Relaxed structures from a DFT study of these cases:
- a 2-atom In cluster on hydroxylated monoclinic HfO2(-111), with 2.3 terminal OH and 2.3 bridging OH per nm²
- a single In adatom on hydroxylated monoclinic HfO2(-111), with 2.3 terminal OH and 2.3 bridging OH per nm²
- a 3-atom In cluster on hydroxylated monoclinic HfO2(-111), with 2.3 terminal OH and 2.3 bridging OH per nm²
- a 4-atom In cluster on hydroxylated monoclinic HfO2(-111), with 2.3 terminal OH and 2.3 bridging OH per nm²
- a 5-atom In cluster on hydroxylated monoclinic HfO2(-111), with 2.3 terminal OH and 2.3 bridging OH per nm²
- a 6-atom In cluster on hydroxylated monoclinic HfO2(-111), with 2.3 terminal OH and 2.3 bridging OH per nm²

They can include metastable forms and reference structures, such as a clean host or a free molecule. Learned potentials proposed many of the starting structures, and made any amorphous part.

A slab (H12Hf36In6O78), relaxed in rev-vdW-DF2 with the first 45 atoms held:
132
Lattice="11.8704 0 0 -4.9449 11.0328 0 0 0 29.8" pbc="T T F"
H 5.752 0.768 2.002
H 0.146 4.445 2.002
H 6.412 8.123 2.002
O 6.536 0.736 2.554
O 0.931 4.414 2.554
O 7.197 8.091 2.554
H 7.313 2.318 2.788
H 1.708 5.995 2.788
H -3.897 9.673 2.788
O 7.826 3.063 3.194
O 2.221 6.74 3.194
O -3.384 10.418 3.194
O 10.59 0.437 3.717
O 4.985 4.115 3.717
O -0.62 7.792 3.717
O 4.18 0.523 3.891
O -1.425 4.201 3.891
O 4.84 7.878 3.891
O 1.743 1.993 4.308
Hf 9.5 2.306 4.263
O 8.008 5.67 4.308
Hf 3.895 5.984 4.263
O 2.403 9.348 4.308
Hf -1.71 9.662 4.263
Hf 6.26 0.164 4.484
O 8.253 0.694 4.527
Hf 3.756 2.563 4.467
Hf 0.655 3.842 4.484
O 2.648 4.372 4.527
Hf -1.849 6.241 4.467
Hf 6.92 7.519 4.484
O -2.957 8.05 4.527
Hf 4.416 9.918 4.467
Hf 0.508 0.409 4.787
Hf 6.773 4.087 4.787
Hf 1.168 7.764 4.787
O 5.818 2.115 5.187
O 0.212 5.793 5.187
O 6.478 9.47 5.187
O -0.556 2.245 5.378
O 5.71 5.923 5.378
O 0.105 9.6 5.378
O 8.502 3.201 5.728
O 2.897 6.879 5.728
O -2.708 10.556 5.728
O 3.693 2.767 6.45
O -1.908 6.45 6.447
O 4.359 10.123 6.447
O 6.613 0.15 6.809
O 1.018 3.827 6.809
O 7.279 7.507 6.812
O 0.205 0.291 6.954
O 6.468 3.975 6.96
O 0.866 7.653 6.963
Hf 5.488 1.978 7.313
Hf -0.112 5.654 7.305
Hf 6.153 9.331 7.307
O 4.217 0.407 7.637
Hf -0.27 2.277 7.561
O -1.384 4.085 7.618
Hf 5.995 5.959 7.607
O 4.881 7.767 7.633
Hf 0.392 9.635 7.608
O 9.624 1.673 7.689
O 4.018 5.353 7.707
O -1.587 9.022 7.71
Hf 8.504 3.488 7.761
Hf 2.906 7.172 7.766
Hf -2.697 10.833 7.77
Hf 8.357 0.113 8.011
Hf 2.763 3.786 8.026
Hf -2.852 7.458 8.023
O 1.76 1.779 8.38
O 8.042 5.467 8.378
O 2.444 9.151 8.376
O 7.226 1.95 8.543
O 1.626 5.635 8.548
O -3.986 9.301 8.564
O 4.548 2.974 8.894
O -1.065 6.635 8.88
O 5.22 10.345 8.883
O -0.303 2.535 9.612
O 5.985 6.22 9.645
O 0.383 9.886 9.646
O 8.818 3.5 9.942
O 3.223 7.207 9.978
O -2.399 10.858 9.976
O 8.038 0.002 10.121
O 2.394 3.655 10.126
O -3.181 7.329 10.141
Hf 1.45 1.664 10.514
Hf 7.723 5.346 10.534
Hf 2.121 9.032 10.537
Hf 7.607 1.933 10.848
O 0.015 5.042 10.848
Hf 2.005 5.618 10.818
Hf -3.598 9.286 10.846
Hf 5.152 10.577 10.85
O 5.622 1.379 10.88
Hf 4.492 3.195 10.888
Hf -1.111 6.844 10.855
O 6.277 8.763 10.889
O 6.52 3.759 11.046
O 0.896 7.434 11.01
O 0.245 0.091 11.075
Hf -1.272 3.459 11.103
Hf 4.989 7.206 11.186
Hf -0.606 10.866 11.196
O 4.069 5.185 11.386
O -1.522 8.863 11.42
O 9.669 1.565 11.497
O 3.213 1.675 11.559
O -2.346 5.294 11.621
O 3.921 9.068 11.61
O 0.437 2.697 12.186
O 6.76 6.347 12.151
O 1.14 9.99 12.16
H 0.995 3.417 12.57
H 7.287 7.021 12.642
H 1.619 10.659 12.699
O 7.402 1.524 12.89
O 1.878 5.314 12.863
O -3.707 8.813 12.884
H 8.264 1.485 13.342
H 1.131 5.652 13.389
H 7.484 9.217 13.451
In 4.161 5.737 13.832
In -1.436 8.714 13.883
In 3.27 0.738 14.127
In 5.64 2.462 14.386
In 1.001 2.088 15.388
In 3.534 3.611 15.962
